Formula; Symmetry; Case; Theory; Result
Cu3LaS3; P-31m; -; r2SCAN shifted to the HSE06 gap; "refractive index at 589 nm (across c) 3.14; refractive index at 589 nm (along c) 3.43"
BiTi8Sb2; C2/m; Mössbauer signal from 121Sb nuclei; DFT (r2SCAN); "isomer shift against InSb (Sb) 1.94 mm/s; quadrupole coupling (Sb) -2.01 mm/s; field gradient Vzz (Sb) 4.58 ×10²¹ V/m²; field gradient's asymmetry (Sb) 0.26"
MgSn2O10P2; Fdd2; -; DFT (r2SCAN); volume 12.3 Å³/atom
C17H15NO2S; P-1; -; r2SCAN+rVV10; "electrons per atom (filled shells, N 2p) 3.7; band centre from the valence band top (filled shells, N 2p) -6.19 eV; electrons per atom (filled shells, S 3p) 3.9; band centre from the valence band top (filled shells, S 3p) -3.02 eV"
Sc5YAs6; C2/m; -; DFT (r2SCAN); "interband ε2 (0.5 eV) 3.0; interband ε2 (0.75 eV) 0.51; interband ε2 (1 eV) 3.1; interband ε2 (1.25 eV) 16; interband ε2 (1.5 eV) 16; interband ε2 (2 eV) 14"
VCu3Ba2S6; C2/c; -; DFT (r2SCAN); "electrons per atom (filled shells, S 3p) 4.9; band centre from the valence band top (filled shells, S 3p) -3.28 eV"
Ga3Pt4YLa2; P-4m2; -; DFT (r2SCAN); "mean Bader charge (La) 1.64 e; mean Bader charge (Y) 1.61 e; mean Bader charge (Pt) -1.38 e; mean Bader charge (Ga) 0.22 e"
GaIn5Zn; C2/c; -; DFT (r2SCAN); "interband ε2 (0.5 eV) 255; interband ε2 (0.75 eV) 130; interband ε2 (1 eV) 77; interband ε2 (1.25 eV) 50; interband ε2 (1.5 eV) 33; interband ε2 (2 eV) 15"
LaPb2NaBr8; P2/m; -; r2SCAN+rVV10 shifted to the HSE06 gap; "refractive index at 589 nm (at 37° from c) 2.06; refractive index at 589 nm (at 37° from a) 2.08; refractive index at 589 nm (along b) 2.10"
VKO2F2; P2_1/m; -; r2SCAN shifted to the HSE06 gap; "refractive index at 589 nm (at 27° from a) 1.68; refractive index at 589 nm (at 43° from c) 1.92; refractive index at 589 nm (along b) 2.14"
RhFeMg; P4/nmm; -; DFT (r2SCAN); "site moments (Mg) -0.04 μB; site moments (Fe) 3.18 μB; site moments (Rh) 0.62 μB"
Bi3La7N2; I4/mmm; -; r2SCAN+rVV10; "mean Bader basin volume (La) 24.7 Å³; mean Bader basin volume (Bi) 47.0 Å³; mean Bader basin volume (N) 14.4 Å³"